DFT results

Task: estimate the PBEsol ΔSCF on r2SCAN+rVV10 geometries result for an S atom (in SH; bonded to H, and to 3 La of the surface) of reacted H2S (split into SH (on La) and H (on O)) on clean (0001) surface of hexagonal La2O3 (θ = 0.83 nm⁻²) (remark: not checked against measurements; other products may be lower; a little less sure, as it converged slowly).
Answer: sulfur 2p3/2 core-electron binding energy shift (ΔCEBE) from S bonded to 2 H in gaseous H2S -4.07 eV

Q: What does PBEsol ΔSCF on r2SCAN+rVV10 geometries give for an S atom (in SH; bonded to H, and to In of the surface) of the adsorbed product of the step H2S → SH* + H* (H2S dissociates at a bond to H) on bare InP(110) (coverage 0.68 per nm²) (remark: not checked against measurements; the product may have lower forms)?
A: The sulfur 2p3/2 core-electron binding energy shift (ΔCEBE) from S bonded to 2 H in gaseous H2S is -4.04 eV.